Simulation summary

| Formula | System | Method | Remark | Result |
|---|---|---|---|---|
| Ru(C2H5)Cp(CO)2 adsorbed on Ru(10-15) precovered with 4.1 C2H5 per nm² | 1.69 nm² cell | rev-vdW-DF2 | - | longest C-C bond length in the adsorbate 1.53 Å; r$_{max}$(C–O), adsorbate-internal bonds 1.25 Å |
| Ir(hfac)(CO)2 adsorbed on Ir(111) precovered with 7.4 Si per nm² | 1.61 nm² cell, hfac: hexafluoroacetylacetonate | rev-vdW-DF2 | the surface itself rearranges | longest C-C bond length in the adsorbate 1.58 Å; r$_{max}$(C–F), adsorbate-internal bonds 1.36 Å |
| CH(SiH)CHCHCHCH ring adsorbed on Si/Ti-terminated Ti$_5$Si$_3$(0001) | - | rev-vdW-DF2 | the program warned about an electronic state; some starts fell apart, so it may be short-lived | longest C-C bond length in the adsorbate 1.52 Å |
| Ni(iPr-dad)2 adsorbed on Al/Ni-terminated NiAl(110) precovered with 4.9 C2H5 per nm² | 1.64 nm² cell, iPr-dad: 1,4-diisopropyl-1,4-diazabutadiene | rev-vdW-DF2 | - | longest C-C bond length in the adsorbate 1.53 Å; r$_{max}$(Ni–N), adsorbate-internal bonds 1.90 Å; r$_{max}$(C–N), adsorbate-internal bonds 1.47 Å |